When Al interstitial in a-GeSe (charge +1, mean over cells' lowest sites) is calculated with r2SCAN (remark: a learned potential made the glass), the q$_{Bader}$(Al) is 2.19 e and the net spin moment is 0.0 Bohr magnetons.

When a surface Al atom (bonded to 6 Al, and to C of the adsorbate; 0.6 Å above the adsorbate-free surface's top heavy atom) beside the adsorbed product of the step AlMe2(OiPr) → AlMe(OiPr)* + Me* on bare Al(111) (coverage 0.91 per nm²) is calculated with r2SCAN on r2SCAN+rVV10 geometries (remark: the product may have lower forms), the Bader charge on Al in the ground state is 1.00 e and the Bader charge of Al with the core hole (hole charge included) is -0.28 e.

We ran r2SCAN on r2SCAN+rVV10 geometries on a surface Al atom (bonded to 3 N, and to F of the adsorbate; 0.1 Å below the adsorbate-free surface's top heavy atom) beside intact adsorbed octafluorocyclobutane on clean AlN(10-10) slab (coverage 1.08 per nm²) and found that its Bader charge on Al in the ground state is 2.39 e and its Bader charge of Al with the core hole (hole charge included) is 2.65 e.